Simulation summary

When an O vacancy in a stack of monoclinic HfO2(010) between TiN(001) electrodes (2.0 Å from the electrode's outer plane at interface 1, at a site bonded to 3 Hf + 1 Ti, 9.4×10¹³ per cm²) is calculated with DFT-r2SCAN (remark: one site in one model; not checked against measurements), the defect formation energy, EF set by the metal electrode, μ from the total energy of the O2 molecule is 5.74 eV, the scavenging energy of this site's O into the electrode onto an inner N site, the displaced N moving towards or into the interface (negative if favorable) is 5.83 eV, the energy change on transferring O from this site to a pre-existing N vacancy in the gate metal (negative if favorable) is 1.17 eV and the energy to move O from this site to the nearer interface (negative if favorable) is -0.38 eV.